At the N12 level, a (11-20) film of Hf4InC2Sb (about 8 Å thick (on the ordered crystal's own axes), with Bi for the outermost Sb) shows a work function of 3.3 eV. According to BEEF-vdW, Ga2CaB2O7 (R-3c) (remark: doubtful: it includes the strain energy of another functional's geometry) has an energy of formation of -2.4 eV per atom. According to DFT-HSE06, a (100)-cut slab of ScNi2B2C (scandium nickel borocarbide) (ca. 8 Å thick, in the ordered crystal's own setting, outermost Ni sites occupied by Cu) has a calculated band gap of 0.0 eV. According to DFT-r2SCAN, a (11-20)-oriented surface of In2AuNiPd (P3m1) (4.3 Å slab) has a surface energy of 1.0 J/m². At the DFT-PBEsol level, a (010)-cut slab of SnAgAu4 (slab thickness of about 13 Å, surface indexed in the ordered cell) shows a work function of 4.9 eV. At the DFT-r2SCAN level, substitutional Pt on the Ag site (PtAg) in In4AgAu (P4/mmm) (1 out of 4) shows a density of states within about 0.4 eV of the Fermi level of 0.326 states/eV per atom. According to DFT-PBEsol, GaIn2AlRb4As4O2 (P1) has an energy of mixing from Rb2InGaAs2O and Rb2AlInAs2O in the Cm structure of 0.733 meV/atom. At the vdW-DF-cx level, Ti6Ga2Se (Fm-3m) (remark: doubtful: it includes the strain energy of another functional's geometry) shows an energy of formation of -0.3 eV per atom.